DFT results

Q: What does r²SCAN+rVV10 give for the reaction O-SiMe3* + ZrCl4 → O-ZrCl3* + SiMe3Cl (inhibitor's displacement; following O-H* + SiMe3(NMe2) → O-SiMe3* + HNMe2; the grafted Si is bonded to one O of the surface) on α-cristobalite SiO2(101) with 4.9 single silanols per nm² (1.63 nm² cell) (remark: not checked against measurements)?
A: The adsorption energy before reaction (negative if bound) is -1.09 eV, the reaction energy (from the separated reactants to the separated products) is -0.32 eV, the reaction energy (from the separated reactants to the adsorbed products, before desorption) is -0.80 eV and the desorption energy of the gaseous product is 0.47 eV.

Task: estimate the HSE06-D3(BJ)//r²SCAN+rVV10 with a ωB97M-V cluster correction result for the etch step (*Si)2(*SiBr)SiBr + HCl(g) → (*Si)2SiBrCl + *SiHBr (HCl breaking the Si-Si dimer bond) on (100) silicon with a 2×1 dimer reconstruction and every dimer atom singly Br-terminated (1.18 nm² supercell) (remark: not checked against measurements).
Answer: adsorption energy before reaction (negative if bound) -0.19 eV and reaction energy (from the separated reactants to the product) 0.33 eV